DFT results

At the GGA-PBEsol level, monoclinic La4Se3SCl4 [Pm, #6] (+1.2% (001) biaxial strain) (remark: doubtful) shows a static dielectric constant of 20.

According to GGA-PBEsol, B-vanadium pentoxide (+3% (010) biaxial strain) has a static dielectric constant of 108. In the lab, unstrained V2O5 (Pmmn) shows a static permittivity of 13.84.

According to GGA-PBEsol, trigonal PdCs2F6 [P-3m1, #164] (at 5 GPa) has a static dielectric constant of 5.

At the GGA-PBEsol level, trigonal ordered KSe0.25S0.75 [P3m1, #156] shows a static dielectric constant of 7.

According to GGA-PBEsol, orthorhombic InScYN3 [Imm2, #44] has a static dielectric constant of 53.

According to GGA-PBEsol, trigonal SnLiRbCl6 [P312, #149] (at 1 GPa) has a static dielectric constant of 6.

At the r²SCAN level, monoclinic CdPbCaO2ICl [Cm, #8] shows a static dielectric constant of 12.

According to GGA-PBEsol, tetragonal PbCs2Cl2I2 [I4/mmm, #139] (remark: doubtful: two programs disagree under PBEsol) has a static dielectric constant of 11.

At the r2SCAN+D3(BJ)-ATM level, monoclinic CsIS2O [Cm, #8] shows a static dielectric constant of 8.

According to GGA-PBEsol, trigonal Sr2BaAs2 [P-3m1, #164] has a static dielectric constant of 17.

According to LDA, SiS2 [P3221] (at 3 GPa) has a static dielectric constant of 10.

According to r²SCAN, monoclinic MoBa3O6 [C2/m, #12] (+0.75% (001) biaxial strain) has a static dielectric constant of 40.

At the GGA-PBEsol level, rhombohedral ScGa3O6 [R-3, #148] shows a static dielectric constant of 36.

At the r2SCAN+D3(BJ)-ATM level, cubic K6OTe2 [Fm-3m, #225] shows a static dielectric constant of 8.

According to r²SCAN, cubic HfMg6O8 [Fm-3m, #225] has a static dielectric constant of 12.

According to r²SCAN, rhombohedral YScS3 [R3c, #161] has a static dielectric constant of 18.

According to GGA-PBEsol, PbBiVO5 [P-1] (at 7.5 GPa) has a static dielectric constant of 30.

At the r²SCAN level, cubic SnZrBa2O6 [Fm-3m, #225] shows a static dielectric constant of 24.

According to r²SCAN, rhombohedral strontium zinc oxide (SrZnO2) [R-3m, #166] has a static dielectric constant of 7.

According to GGA-PBEsol, tetragonal Zn4SSe2Te [I-42m, #121] (-2% axial strain in the [001] direction) (remark: doubtful) has a static dielectric constant of 10.

At the r²SCAN level, rhombohedral Ba4N2HBr [R-3m, #166] (+1.5% biaxial strain in (0001), no Poisson relaxation) shows a static dielectric constant of 67.

At the r²SCAN level, rhombohedral BiInK2Cl6 [R3, #146] shows a static dielectric constant of 18.

At the GGA-PBEsol level, BaYCuSe3 [Cmcm] (-2% biaxial strain in the (001) plane) (remark: doubtful) shows a static dielectric constant of 16.

At the r²SCAN level, Cu2ZnSiS4 [Pc] (-0.75% biaxial strain in the (001) plane) shows a static dielectric constant of 9.

According to GGA-PBEsol, rhombohedral Mg2YSbO6 [R3, #146] has a static dielectric constant of 12.

According to GGA-PBEsol, delafossite copper gallium oxide (under uniaxial strain of +1.6% in the [0001] direction, other dimensions fixed) has a static dielectric constant of 11.

According to r2SCAN+D3(BJ)-ATM, monoclinic Ga4SrO7 [C2/c, #15] has a static dielectric constant of 10.

According to GGA-PBEsol, rhombohedral In6Cd3SrO12Te [R3m, #160] (remark: doubtful) has a static dielectric constant of 10.

At the r²SCAN level, monoclinic Ga3AlS4Te2 [Cm, #8] shows a static dielectric constant of 8.

According to GGA-PBEsol, KLu2TaO6 [C2/m] has a static dielectric constant of 17.

According to GGA-PBEsol, NaTlInNbTe4 [I222] (remark: doubtful) has a static dielectric constant of 29.

At the GGA-PBEsol level, orthorhombic MgSiPAs [I2_12_12_1, #24] (remark: doubtful) shows a static dielectric constant of 12.